First-principles data

Calculations on the (010) surface plane of Zn3Mg2SSe4 [Cm] (8.1-Å-thick slab) with DFT (LDA) yield an ionization energy of 6.2 eV. With DFT (LDA), we obtain for Se substituting for S in ZnCu2SiS2Te2 [C2] (1 out of 8) (remark: doubtful: it includes the strain energy of another functional's geometry) a substitution energy of 0.6 eV. Calculations on Al2ZnSe2S2 [P-42m] with SevenNet-l3i5 (machine-learned potential) yield a formation energy of -0.9 eV/atom. With DFT-r2SCAN, we obtain for CuLa3O6 [P2/m] a hole mass (harmonic mean over directions) of 2.559 m_e. With DFT-PBEsol, we obtain for the (110) surface plane of In4CuY5 [P4/mmm] (9.9-Å-thick slab) a density of states within about 0.2 eV of the Fermi level of 0.785 states/eV per atom. With HSE12s, we obtain for Ir substituting for Au in A15 AuTa3 (1 out of 8) a density of states within about 0.4 eV of the Fermi level of 0.867 states/eV per atom. With DFT-HSE06, we obtain for a neutral Mn vacancy defect in Ni5MnP [P4/mmm] (supercell of 28 atoms) a density of states within about 0.4 eV of the Fermi level of 0.320 states/eV per atom, a spin polarisation near the Fermi level of -9.57 %, a net spin moment of the cell of 18.73 μB and a largest spin moment on one atom of 4.180 μB. Calculations on PtSnS2Te2 [Imm2] with DFT-PBEsol yield a bulk modulus of 32 GPa. Calculations on In substituting for Pd in Pd2NiTe4 [C2/m] (1 in 8) with DFT-r2SCAN yield a density of states within about 0.4 eV of the Fermi level of 0.553 states/eV per atom. Calculations on SnGeSeTe [R3m] with HISS yield a theoretical smallest direct gap of 0.495 eV and a hole mass (harmonic mean over directions) of 0.073 m_e. With DFT (LDA), we obtain for Mn substituting for Cr (site 1 of 2) in CrMoC2 [P-3m1] (1 out of 8) a density of states within about 0.4 eV of the Fermi level of 0.486 states/eV per atom. Calculations on Ba substituting for La in CuLaO3 [Ama2] (1 out of 6) with DFT-HSE06 yield a theoretical widest gap near the Fermi level of 1.688 eV, a theoretical gap between filled and empty levels of 0.370 eV, a net spin moment of the cell of 1 μB and a largest spin moment on one atom of 0.456 μB. Calculations on Hf3Co2Si4 [C2/m] with PET-OMat-S (machine-learned potential) yield a volume of 15 Å³/atom. Calculations on a neutral H interstitial in ordered Sr4As0.5P2.5 [I-4] (supercell of 28 atoms) with r²SCAN+SOC yield a density of states within about 0.4 eV of the Fermi level of 0.733 states/eV per atom. With DFT-PBEsol, we obtain for a neutral H interstitial in Fe3Co7Pd2 [Pmmm] (36-atom cell, from the pure elements) a formation energy of -0.2 eV. With DFT-r2SCAN, we obtain for a (110) film of Mg4ZnGa (about 12 Å thick, with Al for the outermost Ga) a density of states within about 0.2 eV of the Fermi level of 0.406 states/eV per atom. With DFT-HSE06, we obtain for Al4Sb3P [P-43m] a theoretical band gap of 1.5 eV. Calculations on Sn substituting for P in Cd2GeSiP4 [I-4] (1 out of 20) with DFT-PBEsol yield a substitution energy of 1.6 eV. Calculations on Ga4Ag3PdSrBa [I2_12_12_1] with PET-MAD-S 1.6 (machine-learned potential) yield a volume of 22 Å³/atom. Calculations on In2Sc3YN6 [C2] with DFT-PBEsol yield a formation energy of -1.2 eV/atom. Calculations on GeSi5C6 [Cm] with r²SCAN+D3(BJ) yield a density of states within about 0.4 eV of the Fermi level of 0.072 states/eV per atom. Calculations on a neutral Si vacancy defect (next to 1 Mo, 2 Nb, 5 Si and 2 W) in Mo2WNbSi8 [I4/mmm] (supercell of 24 atoms) with WC yield a density of states within about 0.4 eV of the Fermi level of 0.405 states/eV per atom. Calculations on W substituting for Ti (site 2 of 2) in In2Ti3Se6 [C2/m] (1 out of 9) with DFT-PBEsol yield a lattice constant a of 6.108 Å, a lattice constant b of 10.64 Å, a lattice constant c of 7.957 Å, a mean distance from the doped site to its 6 nearest neighbours of 2.591 Å and a change in volume per atom of -0.356 %. Calculations on 2H-chromium disulfide with DFT (LDA) yield a theoretical widest gap near the Fermi level of 0.422 eV and a theoretical gap between filled and empty levels of 0.422 eV. Calculations on a neutral O vacancy defect (3-fold site) in CaHfO3 (calcium hafnium oxide) [Imma] (30-atom supercell, elemental reference states) with DFT-r2SCAN yield a formation energy of 7.3 eV. Calculations on a neutral Ag vacancy in Rb5AgO2Te [P4/mmm] (36-atom cell) with DD-PBE0 (remark: doubtful: the run may have ended in a false, metastable or unconverged electronic or spin state) yield a theoretical widest gap near the Fermi level of 3.450 eV, a theoretical gap between filled and empty levels of 3.450 eV and a largest spin moment on one atom of 0.395 μB. With DFT-r2SCAN, we obtain for the (100) surface of MgLaPd2Al [P4/nmm] (10.7 Å film) a work function of 3.5 eV. With r²SCAN+SOC, we obtain for the (10-10) surface plane of Al3RhMg3Si2 [P-62m] (11.6-Å-thick slab) (remark: doubtful: it includes the strain energy of another functional's geometry) a surface energy of 1.0 J/m2. With DFT-r2SCAN, we obtain for Ni3Si4 [R-3m] a volume of 13 Å³/atom. With DFT-PBEsol, we obtain for the (010) surface plane of BiCd2Ag3O6 [C2/m] (10.1-Å-thick slab) (remark: doubtful) a work function of 5.1 eV. Calculations on Cd substituting for In in BaAuIn2Ge [I4mm] (1 in 10) with DFT-PBEsol (remark: doubtful) yield a substitution energy of 0.2 eV. Calculations on the (10-11) surface of Ce2SeF4 [R-3m] (3.5 Å film) with DFT-PBEsol yield a mean distance to the nearest neighbour of 2.263 Å, a distance between the film's outermost nuclei of 5.234 Å and a shortest distance between two atoms of 2.014 Å.